Simulation summary

formula; symmetry; functional; result
NaAuClI; Pmm2; LDA+U; harmonic mean of the directional hole effective masses 1.074 m_0
Sc2LaN3; P-3m1, No. 164; PET-OMAD-S (machine-learned potential); E_f -1.7 eV/atom